Simulation summary

When the (110) surface of OsTeSe (space group P213) is calculated with r2SCAN, the surface energy γ is 1.33 J/m^2.